Computed values

CdSiO3 (cadmium metasilicate) (R-3c) was studied in a calculation of effective masses (r2SCAN on HSE06's structure, without spin-orbit coupling), where its direction-averaged hole mass equals 1.98 m₀, its electron DOS mass equals 0.35 m₀, its electron effective mass in the lightest direction equals 0.34 m₀, its maximum directional electron effective mass equals 0.38 m₀, its interband spacing to the next-higher band at the electron band edge equals 1.33 eV and its DOS effective mass md* for holes equals 3.14 m₀.